| compound | system | functional | remark | mean radius R1 of the first coordination shell of Mo [angstrom] | off-site displacement of the molybdenum atom [angstrom] | total moment μ_tot per dopant [Bohr magnetons] | average nearest-neighbor distance of the replaced atom in the undoped crystal [angstrom] | average relative lattice constant change expected on relaxing the supercell [%] | linear lattice dilation per unit dopant density [Å^3] |
|---|---|---|---|---|---|---|---|---|---|
| In2O3 (cubic, Ia-3) with a substitutional Mo content of 4.8×10²⁰/cm³ (1.56% of In lattice sites) | dopants neutral and periodically repeated, 6-fold coordinated by O, cell held at the undoped r2SCAN lattice, Wyckoff site symmetry -3 | r²SCAN | not checked against measurements; another form is close in energy, and other methods may prefer it | 2.105 | 0.00 | 2.59 | 2.183 | -0.010 | -0.21 |